compound, case, theory, sum of Au atomic spin populations [electrons], sum of Ga atomic spin populations [electrons], sum of O atomic spin populations [electrons]
monoclinic Ga2O3, "Au dopant on a Ga site, net charge +1, electron spin 1/2, host Ga site with 6 bonds to O averaging 2.00 Å, symmetry close to C1", hybrid DFT (HSE06), 0.39, 0.00, 0.61